First-principles data

Formula & Symmetry & Theory & Remark & Mean distance from the Cr site to its 7 nearest neighbours [Å] \\
\hline
AgCrTe$_2$ & Cm, No. 8 & r2SCAN & not the ground state & 2.839 \\